crystal; space group; system; method; remark; result
YbTl3; -; (111) film, about 8 Å thick, with In for the outermost Tl; r2SCAN; doubtful; density of states within about 0.2 eV of the Fermi level 0.615 states/eV per atom
MnMoV2; #123; neutral Mo_Mn center, 32-site supercell; r2SCAN; -; density of states within about 0.4 eV of the Fermi level 0.600 states/eV per atom